Simulation summary

According to DD-RSH-CAM, strontium at the aluminum position (Sr_Al) in ordered Ga0.875Al0.125As (space group F-43m, cubic) (atomically ordered alloy) has a d_min(Sr–As), q = 0 of 2.80 Å, a Sr off-site displacement, q = 0 of 0.84 Å, a d_min(Sr–As), q = -1 of 2.85 Å and a Sr off-site displacement, q = -1 of 0.84 Å.